| crystal | symmetry | functional | result |
|---|---|---|---|
| SrCu8P4 | I4/m | r2SCAN meta-GGA | mean Bader basin volume (Sr) 19.8 Å³; mean Bader basin volume (Cu) 11.9 Å³; mean Bader basin volume (P) 19.6 Å³ |
| Ba6PdAgAu2 | R3 | r2SCAN meta-GGA | mean Bader basin volume (Ba) 40.1 Å³; mean Bader basin volume (Pd) 46.5 Å³; mean Bader basin volume (Ag) 50.6 Å³; mean Bader basin volume (Au) 50.2 Å³ |
| Y2Ru3Si5 | P4/mnc | r2SCAN meta-GGA | mean Bader basin volume (Y) 14.6 Å³; mean Bader basin volume (Ru) 18.4 Å³; mean Bader basin volume (Si) 15.3 Å³ |
| Nb5CrRu10B4 | P4/m | r2SCAN meta-GGA | mean Bader basin volume (Nb) 12.7 Å³; mean Bader basin volume (Cr) 10.1 Å³; mean Bader basin volume (Ru) 15.8 Å³; mean Bader basin volume (B) 7.2 Å³ |
| Sr3Rh4Ge4 | I-43m | r2SCAN meta-GGA | mean Bader basin volume (Sr) 18.9 Å³; mean Bader basin volume (Rh) 21.4 Å³; mean Bader basin volume (Ge) 21.6 Å³ |
| AgH₂F₃ | C2/c | r2SCAN meta-GGA | mean Bader basin volume (Ag) 18.0 Å³; mean Bader basin volume (H) 0.9 Å³; mean Bader basin volume (F) 13.8 Å³ |
| lanthanum nickel copper antimonide (La₂Ni₄CuSb₃) | P4̄m2 | r2SCAN meta-GGA | mean Bader basin volume (La) 21.6 Å³; mean Bader basin volume (Ni) 15.2 Å³; mean Bader basin volume (Cu) 15.5 Å³; mean Bader basin volume (Sb) 23.9 Å³ |
| lanthanum bismuth sulfide (La₃BiS₂) | P3̄m1 | r2SCAN+rVV10 | mean Bader basin volume (La) 23.6 Å³; mean Bader basin volume (Bi) 42.5 Å³; mean Bader basin volume (S) 29.2 Å³ |
| lanthanum palladium antimonide (La₄Pd₃Sb₈) | P4̄m2 | r2SCAN+rVV10 | mean Bader basin volume (La) 22.7 Å³; mean Bader basin volume (Pd) 20.0 Å³; mean Bader basin volume (Sb) 31.6 Å³ |
| CaLa2VO6 | P21/c | r2SCAN+U | mean Bader basin volume (Ca) 10.7 Å³; mean Bader basin volume (La) 18.3 Å³; mean Bader basin volume (V) 6.8 Å³; mean Bader basin volume (O) 13.3 Å³ |
| C₁₈H₁₄F₄I₂N₂S₂ | P1̄ | r2SCAN+rVV10 | mean Bader basin volume (C) 9.8 Å³; mean Bader basin volume (H) 6.9 Å³; mean Bader basin volume (N) 13.8 Å³; mean Bader basin volume (S) 25.6 Å³; mean Bader basin volume (I) 44.2 Å³; mean Bader basin volume (F) 15.7 Å³ |
| Ga₂GeO₄F₂ | Pnma | r2SCAN meta-GGA | mean Bader basin volume (Ga) 6.6 Å³; mean Bader basin volume (Ge) 7.8 Å³; mean Bader basin volume (O) 13.0 Å³; mean Bader basin volume (F) 12.6 Å³ |
| calcium copper germanide (Ca₂Cu₃Ge) | P6₃/mmc | r2SCAN meta-GGA | mean Bader basin volume (Ca) 13.5 Å³; mean Bader basin volume (Cu) 18.2 Å³; mean Bader basin volume (Ge) 23.0 Å³ |
| Pd5CuZn6 | Cmmm | r2SCAN meta-GGA | mean Bader basin volume (Pd) 16.7 Å³; mean Bader basin volume (Cu) 12.7 Å³; mean Bader basin volume (Zn) 11.5 Å³ |
| intermetallic SmMgPd | P6̄2m | r2SCAN meta-GGA | mean Bader basin volume (Sm) 21.2 Å³; mean Bader basin volume (Mg) 8.6 Å³; mean Bader basin volume (Pd) 37.3 Å³ |
| intermetallic Er₅Ga₃ | P6₃/mcm | r2SCAN meta-GGA | mean Bader basin volume (Er) 20.2 Å³; mean Bader basin volume (Ga) 33.5 Å³ |
| SrAgTeF | P4/nmm | r2SCAN meta-GGA | mean Bader basin volume (Ag) 20.8 Å³; mean Bader basin volume (Sr) 18.2 Å³; mean Bader basin volume (Te) 37.3 Å³; mean Bader basin volume (F) 14.7 Å³ |
| silver sulfide (AgS₂) | P2/c | r2SCAN meta-GGA | mean Bader basin volume (Ag) 19.1 Å³; mean Bader basin volume (S) 21.9 Å³ |
| lithium neptunium plutonium nitride (Li₂NpPuN₄) | I4̄m2 | r2SCAN meta-GGA | mean Bader basin volume (Li) 3.5 Å³; mean Bader basin volume (Np) 15.2 Å³; mean Bader basin volume (Pu) 17.0 Å³; mean Bader basin volume (N) 16.2 Å³ |
| LaThN2I | P21/m | r2SCAN+rVV10 | mean Bader basin volume (La) 22.4 Å³; mean Bader basin volume (Th) 22.5 Å³; mean Bader basin volume (N) 16.7 Å³; mean Bader basin volume (I) 49.4 Å³ |
| intermetallic Zr₂VPd | P4/mmm | r2SCAN meta-GGA | mean Bader basin volume (Zr) 16.6 Å³; mean Bader basin volume (V) 18.0 Å³; mean Bader basin volume (Pd) 23.1 Å³ |
| ZrCoSbO₆ | P4₂nm | r2SCAN+U | mean Bader basin volume (Co) 7.9 Å³; mean Bader basin volume (Zr) 10.0 Å³; mean Bader basin volume (Sb) 8.9 Å³; mean Bader basin volume (O) 12.9 Å³ |
| strontium palladium platinum silicide (Sr₂Pd₃PtSi₄) | P4̄m2 | r2SCAN meta-GGA | mean Bader basin volume (Sr) 17.2 Å³; mean Bader basin volume (Pd) 21.2 Å³; mean Bader basin volume (Pt) 23.9 Å³; mean Bader basin volume (Si) 15.8 Å³ |
| intermetallic Ca₂MgIr₄Ga₃ | P4̄m2 | r2SCAN meta-GGA | mean Bader basin volume (Ca) 13.4 Å³; mean Bader basin volume (Mg) 5.7 Å³; mean Bader basin volume (Ir) 26.9 Å³; mean Bader basin volume (Ga) 14.5 Å³ |
| tin fluoride (SnF₃) | P1̄ | r2SCAN+rVV10 | mean Bader basin volume (Sn) 15.5 Å³; mean Bader basin volume (F) 14.3 Å³ |
| In(NO₃)₃·5H₂O | C2/c | r2SCAN+rVV10 | mean Bader basin volume (In) 11.2 Å³; mean Bader basin volume (N) 5.7 Å³; mean Bader basin volume (H) 1.6 Å³; mean Bader basin volume (O) 15.4 Å³ |
| intermetallic CsNaPtBi₂ | Cmcm | r2SCAN+rVV10 | mean Bader basin volume (Cs) 37.8 Å³; mean Bader basin volume (Na) 11.2 Å³; mean Bader basin volume (Pt) 28.6 Å³; mean Bader basin volume (Bi) 43.3 Å³ |
| zirconium iridium silicide (Zr₃Ir₆Si₅) | Pmmn | r2SCAN meta-GGA | mean Bader basin volume (Zr) 13.4 Å³; mean Bader basin volume (Ir) 21.0 Å³; mean Bader basin volume (Si) 10.7 Å³ |
| Eu2HoTaO6 | P21/c | r2SCAN meta-GGA | mean Bader basin volume (Eu) 17.5 Å³; mean Bader basin volume (Ho) 12.6 Å³; mean Bader basin volume (Ta) 9.1 Å³; mean Bader basin volume (O) 13.6 Å³ |
| SrZrF6 | Fm-3m | r2SCAN meta-GGA | mean Bader basin volume (Sr) 17.9 Å³; mean Bader basin volume (Zr) 9.8 Å³; mean Bader basin volume (F) 18.2 Å³ |
| HfNbRh6 | P-6m2 | r2SCAN meta-GGA | mean Bader basin volume (Hf) 11.6 Å³; mean Bader basin volume (Nb) 12.2 Å³; mean Bader basin volume (Rh) 15.7 Å³ |
| intermetallic La₂Au₂Ga₃ | C2/m | r2SCAN meta-GGA | mean Bader basin volume (La) 22.5 Å³; mean Bader basin volume (Au) 26.3 Å³; mean Bader basin volume (Ga) 19.2 Å³ |